According to r²SCAN with independent particles and HSE06's gap, at long wavelengths, CsMoO6As (Fddd, orthorhombic) has a long-wave birefringence by independent particles of 0.085 and a long-wave refractive index by independent particles of 1.86.
At the Boltzmann equation in r²SCAN+rVV10 level, LaNaSe2 (R-3m, rhombohedral) (temperature: 300) shows a mean lattice thermal conductivity in r2SCAN with dispersion forces at 300 K of 3.40 W/(m K), a lattice thermal conductivity in its worst direction at 300 K by the Boltzmann equation in r2SCAN of 1.62 W/(m K), a ratio of the best direction's lattice thermal conductivity to the worst's at 300 K by the Boltzmann equation in r2SCAN of 2.66, a mean width of the phonons, as a share of their frequency, at 300 K by the Boltzmann equation in r2SCAN of 2.0 % and a share of the lattice thermal conductivity that is tunnelling between modes at 300 K by the Boltzmann equation in r2SCAN of 3 %.
According to DFT (r2SCAN), AgCu2Se2 (P-421m) has a width of the hyperbolic range of photon energy of 0.00 eV, a chroma C* of 13, a lightness L* of 49, a redness a* of -3, a yellowness b* of -13 and a least plasma energy over polarisations of 2.23 eV.
At the DFT (PBEsol) level, CsHBr2 (P4/mmm) shows a density of 3.33 g/cm³.